Simulation summary

crystal  theory  remark  result
film of PtSn2 on AlN (0001)  r2SCAN with HSE06 band edges  this method failed its lab check  n-SBH 2.60 eV; p-SBH 3.01 eV
orthorhombic Au2O3 (100) grown on trigonal HfSe2 (0001)  r2SCAN+rVV10 with HSE06 band edges  -  valence band step from HfSe2 to Au2O3 -0.66 eV; conduction band step from HfSe2 to Au2O3 0.84 eV
cubic FeSi (100) grown on h-YInO3 (10-10)  r2SCAN+rVV10 with HSE06 band edges  -  valence band step from YInO3 to FeSi 2.81 eV; conduction band step from YInO3 to FeSi 0.69 eV
film of MoSi2 on BP (110)  r2SCAN with HSE06 band edges  this method failed a lab check: a barrier's change between two contacts on one III–V crystal; this method failed a lab check: a barrier's change between two nitrides or other such compounds on Si or Ge  n-SBH 1.53 eV; p-SBH 0.42 eV
interface between a-Ta0.5Ti0.5O1.64N0.41 and GaN  r2SCAN with hybrid band edges  a learned potential made the glass; this method failed a lab check: barrier for electrons  conduction band step from GaN to Ta0.5Ti0.5O1.64N0.41 0.455 eV
F-43m CdSe(110) on P21/c As2Se3(010)  r2SCAN+rVV10 with HSE06 band edges  -  valence band step from As2Se3 to CdSe -0.08 eV; conduction band step from As2Se3 to CdSe -0.66 eV
trigonal NiTe2 (0001)/orthorhombic Sc2S3 (001)  r2SCAN+rVV10  -  shortest distance across the interface 3.11 Å; interfacial dipole energy -0.13 eV
tetragonal BiOI (001) grown on hexagonal BeO (10-10)  r2SCAN+rVV10 with HSE06 band edges  -  valence band step from BeO to BiOI 1.47 eV
interface between a-Si0.8Al0.2O1.63N0.18 and 4H-SiC  r2SCAN with hybrid band edges  a learned potential made the glass  valence band step from Si0.8Al0.2O1.63N0.18 to 4H-SiC 2.861 eV
Zn0.6875Mg0.3125Se/AlAs heterojunction, coherently strained to (110)-oriented GaAs  HSE06 + spin-orbit coupling  -  valence band step from AlAs to Zn0.6875Mg0.3125Se -0.754 eV; computed E_g(Zn0.6875Mg0.3125Se) 2.597 eV; computed E_g(AlAs) 1.969 eV
Pmc21 AlGaN2(100) [wurtzite (11-20)] on Cm AlGa3N4(010) [wurtzite (11-20)]  r2SCAN+rVV10 with HSE06 band edges  -  valence band step from AlGa3N4 to AlGaN2 -0.27 eV; conduction band step from AlGa3N4 to AlGaN2 0.38 eV
cubic SiGe (110) contacted by cubic LaSn3 (110)  r2SCAN+rVV10 with HSE06 band edges  this method failed a lab check: a barrier's change between two metals on one substrate  n-SBH 0.82 eV; p-SBH 0.18 eV
Ge/Zn0.625Mg0.375S0.25Se0.75 heterojunction, coherently strained to (110)-oriented Ge  HSE06 + spin-orbit coupling  this method failed a lab check: barrier for electrons  conduction band step from Ge to Zn0.625Mg0.375S0.25Se0.75 0.109 eV
rhombohedral LaAlO3 (0001) contacted by α-Th (111)  r2SCAN+rVV10 with HSE06 band edges  this method failed a lab check: a barrier's change between two metals on one substrate  n-SBH 0.66 eV; p-SBH 4.58 eV
tetragonal ThOTe (001) grown on tetragonal ZnP2 (001)  r2SCAN+rVV10 with HSE06 band edges  -  valence band step from ZnP2 to ThOTe -0.06 eV; conduction band step from ZnP2 to ThOTe -1.65 eV
F-43m CdSe(110) on F-43m InAs(110)  r2SCAN+rVV10 with HSE06 band edges  -  valence band step from InAs to CdSe -0.81 eV